Computed values

orthorhombic Tl₃BaBr₅ (thallium barium bromide) (P2₁2₁2₁) / r2SCAN+rVV10 / formation energy -1.5 eV/atom